DFT results

DFT (r2SCAN) run on a-In-Ga-O (cation ratio In:Ga = 1:1), Ga atom (bonded to 5 O; 3.27 Å from the defect) at an O vacancy (charge +2; the missing O was bonded to 3 In and 1 Ga; nearest metals In at 2.0 Å, In at 2.1 Å, Ga at 2.3 Å, In at 2.5 Å and Ga at 3.3 Å) (remark: such values missed their lab check; a learned potential made the glass) finished: quadrupole coupling C_Q of ⁷¹Ga = -12.4 MHz, field-gradient asymmetry η = 0.80
r2SCAN with semicore states run on amorphous In-Ga oxide (In:Ga = 1:5), Ga atom (bonded to 5 O at 1.86 to 2.03 Å), defect-free, quenched sample 8 (remark: such values missed their lab check; a learned potential made the glass; the sign means little, as η is near 1) finished: quadrupole coupling C_Q of ⁷¹Ga = -12.4 MHz
LAK on r2SCAN geometries run on a-In-Ga-O (cation ratio In:Ga = 1:2), Ga atom (bonded to 4 O at 1.84 to 1.88 Å), melt-quench model no. 5, without defects (remark: such values missed their lab check; a learned potential made the glass; the sign means little, as η is near 1) finished: quadrupole coupling C_Q of ⁷¹Ga = 14.0 MHz
LAK on r2SCAN geometries run on non-crystalline In–Ga–Zn oxide with [In]:[Ga]:[Zn] = 1:4:1, Ga atom (bonded to 4 O; 3.99 Å from the defect) at an O vacancy holding one H (charge +1; as H on metal; the missing O was bonded to 1 In and 2 Ga; nearest metals Ga at 1.8 Å, Ga at 1.9 Å, In at 2.4 Å, Ga at 3.2 Å and Ga at 3.5 Å) (remark: such values missed their lab check; a learned potential made the glass) finished: quadrupole coupling C_Q of ⁷¹Ga = 14.9 MHz
LAK on r2SCAN geometries run on non-crystalline In–Ga–Zn oxide with [In]:[Ga]:[Zn] = 1:2:1, Ga atom (bonded to 4 O; to 5 O without the defect; 3.48 Å from the defect) at interstitial H (charge -1; as H on metal; nearest metals Ga at 1.5 Å, Zn at 2.3 Å, Ga at 3.1 Å, Ga at 3.2 Å and Ga at 3.2 Å) (remark: such values missed their lab check; a learned potential made the glass; usually not the lowest form at this charge) finished: quadrupole coupling C_Q of ⁷¹Ga = 24.7 MHz
DFT (r2SCAN) run on non-crystalline In–Ga–Zn oxide with [In]:[Ga]:[Zn] = 1:1:2, Ga atom (neighbours O at 1.83, 1.86 and 1.88 Å; H at 1.61 Å; nearest metal Ga at 3.05 Å; 1.61 Å from the defect) at an O vacancy holding two H (charge 0; as two H on metals; the missing O was bonded to 1 Ga and 2 Zn; nearest metals Ga at 1.9 Å, Zn at 1.9 Å, Zn at 2.1 Å, Zn at 3.1 Å and Ga at 3.3 Å) (remark: such values missed their lab check; a learned potential made the glass) finished: quadrupole coupling C_Q of ⁷¹Ga = -18.8 MHz, field-gradient asymmetry η = 0.55
LAK on r2SCAN geometries run on non-crystalline In–Ga–Zn oxide with [In]:[Ga]:[Zn] = 2:3:1, Ga atom (bonded to 5 O; 3.67 Å from the defect) at an O vacancy (charge +2; the missing O was bonded to 1 In, 2 Ga and 1 Zn; nearest metals Zn at 2.2 Å, Ga at 2.3 Å, Ga at 2.3 Å, In at 2.5 Å and Ga at 3.3 Å) (remark: such values missed their lab check; a learned potential made the glass; includes a lasting rearrangement of the glass) finished: quadrupole coupling C_Q of ⁷¹Ga = 12.6 MHz
HSE06 on r2SCAN geometries run on a-Ga-Zn-O (cation ratio Ga:Zn = 1:2), Ga atom (bonded to 4 O; to 5 O without the defect; 2.18 Å from the defect) at an O vacancy with one H 2.1 Å away (charge +1; as H on metal; the missing O was bonded to 3 Ga; the metals nearest to the vacant site are Ga at 1.9 Å, Ga at 2.2 Å, Ga at 2.4 Å, Zn at 2.6 Å and Zn at 2.7 Å) (remark: such values missed their lab check; a learned potential made the glass) finished: quadrupole coupling C_Q of ⁷¹Ga = -13.0 MHz